H8AsPF2 in Cm by PBE+D3(BJ) → average distance from P to its 3 nearest neighbors 1.422 Å, average distance from As to its 3 nearest neighbors 1.519 Å